Computed values

crystal; case; theory; remark; thermodynamically stable charge state with E_F at the 4H-SiC valence band maximum [e]; lowest-formation-energy charge state at the 4H-SiC conduction band minimum [e]
V_Si near the SiO2/4H-SiC(1-100) interface; distance to interface 2: 2.1 Å, within 4H-SiC, site coordination: 4 C; HSE; "one site in one model; shallow levels aren't counted; the defect moves or rebonds away from this site; includes a wider rearrangement of the stack"; 2; -2